Crystal & System & Theory & Remark & Result \\
\hline
V_O containing one H in a-InGaZnO$_{4}$ & mean over sites & DFT (r2SCAN) & a learned potential made the glass; not checked against measurements; the RPA puts such levels lower in energy; leaves out sites that trap nothing, so probably too deep for the whole film; some of its traps are shallow in r2SCAN, and may ionise in a larger cell & E$_{CBM}$ - E(-/+) -1.00 eV; E$_{CBM}$ − ε(+1/-1), with any energy-lowering hop made in each charge state -1.06 eV \\
WF$_{6}$ adsorbed at the bare (110) facet of RuAl & coverage 1.00 per nm², intact & r2SCAN+rVV10 & partly dissociated, with a bond stretched by over 18%; at best metastable, as a reacted form is lower in r2SCAN+rVV10 & d$_{min}$(W_ads-Ru_surf) 2.33 Å; d$_{min}$(F_ads-Ru_surf) 2.28 Å; d$_{min}$(F_ads-Al_surf) 1.86 Å; maximum change in W–F bond length upon adsorption 0.340 Å \\
adsorbate-free CoSi$_{2}$(111) cut to expose an intact Si-Co-Si sandwich layer & C atom (bonded to H and 2 C, and to Si of the surface; one of 2 alike) of intact adsorbed CpH, coverage 0.91 per nm² & r2SCAN ΔSCF on r2SCAN+rVV10 geometries & not checked against measurements & core-level C 1s binding-energy shift (relative to C bonded to H and 2 C in gaseous CpH, 1.35 and 1.49 Å from its heavy neighbours, after adding the adsorbate-free surface's work function) -0.98 eV; initial-state part of the C 1s shift (relative to C bonded to H and 2 C in gaseous CpH, 1.35 and 1.49 Å from its heavy neighbours, after adding the adsorbate-free surface's work function) 1.63 eV; final-state (screening) part of the C 1s shift (relative to C bonded to H and 2 C in gaseous CpH, 1.35 and 1.49 Å from its heavy neighbours, after adding the adsorbate-free surface's work function) -2.61 eV \\
neutral Rb atom interacting with a neutral Te atom in vacuum & lowest electronic state found, relative to the separate atoms & scalar-relativistic CCSD(T) & not checked against measurements & interaction potential at an internuclear distance of 0.4 Å 5346.3 eV; interaction potential at an internuclear distance of 0.45 Å 3796.0 eV; interaction potential at an internuclear distance of 0.5 Å 2791.0 eV; interaction potential at an internuclear distance of 0.6 Å 1621.8 eV; interaction potential at an internuclear distance of 0.7 Å 980.2 eV; interaction potential at an internuclear distance of 0.8 Å 596.0 eV \\
amorphous Ga-Zn oxide (Ga:Zn = 1:5) & O atom (neighbours Zn at 1.98 Å (which has 5 O), Zn at 2.00 Å (4 O), Zn at 2.01 Å (4 O), Zn at 2.01 Å (4 O); 2.49 Å from the defect) at interstitial H (charge 0; as H on metal; nearest metals Zn at 1.8 Å, Zn at 1.8 Å, Zn at 2.7 Å, Zn at 2.9 Å and Zn at 2.9 Å) & DFT (r2SCAN) & a learned potential made the glass; this form is never the stable one in HSE06 & integrated s spin density within the atom's PAW sphere 0.004 electrons; l = 1 projected spin population in the atom's PAW augmentation sphere 0.108 electrons \\
single Cu atom adsorbed on Si(111) with a monolayer of F (one atop each top-layer Si atom) & - & transition-state theory on r2SCAN+rVV10 & this method missed its lab check on barriers; the adatom is metastable, as it's lower once it enters or rearranges the surface; may depend on the cell and k-mesh; an idealized termination; only a scale, as the barrier is under 3 kT & per-path rate constant for hopping in the lowest-barrier direction at 25 °C 7.8e+11 s⁻¹; per-path rate constant for hopping in the lowest-barrier direction at 100 °C 9.4e+11 s⁻¹; per-path rate constant for hopping in the lowest-barrier direction at 250 °C 1.2e+12 s⁻¹; per-path rate constant for hopping in the lowest-barrier direction at 400 °C 1.3e+12 s⁻¹ \\
Co self-adatom on Co(0001) with 25 at.% Ru in the outermost layer & - & r2SCAN+rVV10 & not checked against measurements; the added element's arrangement is assumed & hopping barrier along the easiest diffusion direction 0.359 eV \\
the gas-phase dissociative ionization e⁻ + ScCl3(NH3) → ScCl3⁺ + NH3 + 2 e⁻ & - & CCSD(T)//ωB97X-D3(BJ) & not checked against measurements & thermochemical threshold E$_{th}$(0 K) 12.71 eV \\
a-InGaZnO (In:Ga:Zn = 2:1:1) & In atom (bonded to 5 O at 2.07 to 2.40 Å), defect-free, quenched sample 4 & LAK on r2SCAN geometries & such values missed their lab check, which had only other elements; a learned potential made the glass; the sign means little, as η is near 1 & ¹¹⁵In quadrupolar coupling constant C_Q 338 MHz \\
N$_{2}$⁺ + Mo⁻ ion-pair channel in gas-phase electron–Mo(N$_{2}$) collisions & - & r2SCAN-D4//ωB97X-D3(BJ) & not checked against measurements & thermochemical threshold E$_{th}$(0 K) 15.25 eV \\
the gas-phase ion-pair formation e⁻ + RuCp(CO) → Ru(CO)⁺ + Cp⁻ + e⁻ & - & B2GP-PLYP-D3(BJ)//ωB97X-D3(BJ) & not checked against measurements & thermochemical threshold E$_{th}$(0 K) 9.59 eV \\
gaseous TaCl3(OMe) & name: trichloro(methoxo)tantalum & ωB97X-D3(BJ) & - & Ta–Cl interatomic distance (central atom to ligand) 2.299 Å; tantalum–oxygen distance 1.847 Å; smallest Cl–Ta–Cl bond angle 100 degrees; maximum Cl-Ta-Cl angle 126 degrees; smallest Cl–Ta–O bond angle 101 degrees; widest Cl–Ta–O angle 131 degrees \\